First-principles data

Q: What does DFT (r2SCAN) give for Pb3Sr7N2(110) surface (Cmmm)?
A: The surface energy is 0.62 J/m2.

Task: estimate the hybrid DFT (HSE06) result for strontium dioxide (Immm).
Answer: calculated least direct gap 4.33 eV

Task: estimate the hybrid DFT (HSE06) result for MgLa4Si3O13 (P6_3).
Answer: calculated least direct gap 6.37 eV and calculated band gap with spin-orbit coupling 6.35 eV

Task: estimate the HSE06+D3 result for ordered HgGeAs0.5P1.5 (C2).
Answer: volume 22.1 Å³/atom

Q: What does DFT (r2SCAN) give for Rh4Si3As (Pm)?
A: The formation energy is -0.78 eV/atom.

Q: What does r²SCAN+D4 give for HgP4 (P-3m1)?
A: The formation energy is 0.04 eV/atom.

Q: What does DFT (r2SCAN) give for GaCd2CuS4 (Cm)?
A: The bulk modulus is 64 GPa.

Q: What does PBE0 give for α-caesium chloride?
A: The net magnetic moment is 0.00 μB/atom.

Task: estimate the DFT (r2SCAN) result for TaLiTeO6 (P-31c).
Answer: electronic permittivity by r2SCAN 4.66

Q: What does r²SCAN+rVV10 give for Bi3LaTe6(10-1) surface (P2_1/m)?
A: The surface energy is 0.31 J/m2.

Task: estimate the a fit to the RPA's screening (on r²SCAN's bands) result for calcium tungsten oxide (I4_1/a).
Answer: inverse range of the screening 1.43 Å⁻¹

Q: What does DFT (PBEsol) give for C54 titanium disilicide(111) surface?
A: The work function is 4.54 eV.
Measurements on TiSi2 (Fddd) find a work function of 3.95 eV.

Q: What does DFT (r2SCAN) give for SnIn2ZnO6 (R3)?
A: The volume is 12.1 Å³/atom.

Task: estimate the DFT (r2SCAN) result for ZnLi2F4 (Imma).
Answer: calculated band gap 5.76 eV

Task: estimate the r²SCAN+rVV10 result for orthorhombic lead monoxide.
Answer: formation energy -1.27 eV/atom
In experiments on it, the formation enthalpy is -218.1 kJ/mol (massicot, 298.15 K).

Task: estimate the DFT (r2SCAN) result for zirconium orthosilicate (I4_1/amd).
Answer: density 4.63 g/cm³, energy above competing phases -41 meV/atom and cohesive energy 7.02 eV/atom
As measured, it has a density of 4.6 g/cm³ (zircon, 298 K).